Calculated properties

We ran DFT (PBE) on monoclinic Ga4P2AsSb (Pm, No. 6) and found that its theoretical energy band gap is 0.0 eV. When hexagonal MgS (P63mc, No. 186) (-2.4% biaxial strain in the (0001) plane) is calculated with DFT-LDA, the a-axis lattice constant is 3.877 Å, the unit-cell parameter c is 13.14 Å, the D_calc is 2.189 g/cm3, the avg. NN distance r_NN is 2.400 Å, the minimum first-shell distance around Mg is 2.399 Å and the longest center-to-vertex distance in the Mg coordination polyhedron is 2.420 Å. As measured, unstrained MgS (cubic, Fm-3m) has a density of 2.68 g/cm³ (theoretical density).